Calculated properties

cubic InP [#216]
functional: optB86b-vdW
hole mass (harmonic mean over directions): 0.097 m_e
measured: hole mass = 0.64 m_e (density-of-states)

SrPdIrAl5 [Imm2]
functional: vdW-DF2
remark: doubtful: it includes the strain energy of another functional's geometry
formation energy: -0.7 eV/atom

Sn3S2Te4 [#156]
functional: r2SCAN+rVV10
formation energy: -0.2 eV/atom

iridium germanide (IrGe2) [#225]
functional: BLYP
density of states within about 0.2 eV of the Fermi level: 0.440 states/eV per atom
mean Fermi velocity: 6.962 10⁵ m/s
shear modulus (Hill average): 23.47 GPa
Young's modulus (Hill average): 65.81 GPa
elastic constant C11: 142.2 GPa
elastic constant C12: 96.64 GPa

CaTiGe2O7 [#5], (001) plane strained biaxially by +0.5%
functional: HSE06+BSE
binding energy of the lowest direct exciton: 1.175 eV
energy of the lowest bright exciton: 3.920 eV
refractive index at 589 nm with excitons: 2.102

NaFeAs2O6 [#146]
functional: PET-OMat-S (machine-learned potential)
remark: not the ground state
elastic constant C11: 135.6 GPa
elastic constant C12: 108.3 GPa
elastic constant C13: 11.20 GPa
elastic constant C33: 60.31 GPa
elastic constant C44: 20.63 GPa

Li6TiFe5O12 [C2]
functional: PBE+U
lattice constant a: 5.120 Å
lattice constant b: 9.122 Å
lattice constant c: 10.04 Å
β of the conventional cell: 90.40 °

intermetallic ZrCu2Sn [#194]
functional: LDA
density of states within about 0.2 eV of the Fermi level: 0.253 states/eV per atom

In2GeS [#8]
functional: PET-OMat-S (machine-learned potential)
energy relative to the I-42d order: 53.94 meV/atom

intermetallic MoAu5 [#189], (0001) plane strained biaxially by -1%
functional: r²SCAN
strain normal to the (0001) plane: 0.988 %

Ti2I3Br3 [#38]
functional: r2SCAN+D3(BJ)
formation energy: -1.4 eV/atom

intermetallic BaCu2Ga [#166]
functional: r²SCAN
lattice constant a: 4.284 Å
lattice constant c: 16.98 Å
density: 6.168 g/cm³
mean distance to the nearest neighbour: 2.657 Å

Y8P4TeSe3 [#44], under 2 GPa pressure
functional: AM05
density of states within about 0.4 eV of the Fermi level: 0.358 states/eV per atom

Cs3RbOI2 [#71]
functional: PBEsol
remark: doubtful
mean electronic relative permittivity: 3.137
long-wavelength refractive index (mean over directions): 1.771

silver aluminum bismuth selenide (AgAl3Bi2Se2) [#115]
functional: PET-OMat-S (machine-learned potential)
volume: 29 Å³/atom

nickel indium gallium nitride (Ni6InGaN) [#119]
functional: PET-OMat-S (machine-learned potential)
volume: 12 Å³/atom